Compound	Space group	Functional	Remark	E_form [eV atom⁻¹]
cubic SnMn3C	No. 221	vdW-DF2	doubtful: it includes the strain energy of another functional's geometry	0.30